Simulation summary

crystal  symmetry  functional  strongest infrared line [cm-1]  strongest infrared line's intensity [km/mol]  total infrared intensity [km/mol]  highest polar longitudinal frequency [cm-1]
C4H6O7Sr  P2_1, #4  r2SCAN+rVV10 and r2SCAN  3256  1143  12117  3764
Bi3AlS6  Cmc21  r2SCAN+rVV10 and r2SCAN  72  1435  8377  480
silver zinc iodide (Ag2ZnI4)  Pmn2_1, #31  r2SCAN+rVV10 and r2SCAN  173  79.3  388  187
YBiSe3  P21/m  r2SCAN+rVV10 and r2SCAN  111  387  1876  237
BaAl2GeS6  P1  r2SCAN  454  657  3806  505
UB4O8  C2/c, #15  r2SCAN+U and HSE06  910  2987  14705  1279
CuSmBaS3  Cmcm, #63  r2SCAN  181  768  2143  317
Bi14O24S  Cm, #8  r2SCAN  188  3132  35984  1116
RhSeF  C2/m, #12  r2SCAN+rVV10 and r2SCAN  330  324  884  407
SeS  P212121  r2SCAN+rVV10 and r2SCAN  298  10.7  43.6  393
catamarcaite (Cu6GeWS8)  -  r2SCAN  345  626  1500  441
trirutile magnesium antimonate  -  r2SCAN  650  2106  6649  797
disilver trioxide (Ag2O3)  Fdd2, #43  r2SCAN  578  631  1650  615
AlSbO3  R-3, #148  r2SCAN+rVV10 and r2SCAN  557  1508  3979  823
cobalt(II) pyrophosphate (Co2P2O7)  P2_1/c, #14  r2SCAN+U and HSE06  1070  2076  8809  1232
NdBi2O4Br  P4/mmm  r2SCAN  264  5020  7355  522
Na2MgCl4  Pbam  r2SCAN  190  266  1248  358
double perovskite CaBa2TeO6  -  r2SCAN  650  2567  6873  731
antimony(III) sulfide (Sb2S3)  P-1, #2  r2SCAN+rVV10 and r2SCAN  272  581  1664  351
MgNiCoF6  P-31c  r2SCAN+U and HSE06  409  986  2154  574
NaCs2C6N9  P6_3/m, #176  r2SCAN  2246  6125  8029  2314
NaVTeO5  P21/c  r2SCAN  610  1041  6594  984
Ruddlesden–Popper TiSmNaO4  P4/nmm, #129  r2SCAN  331  2429  7235  908
rubidium fluorosulfite (RbSO2F)  P2_1/m, #11  r2SCAN  1170  638  1449  1231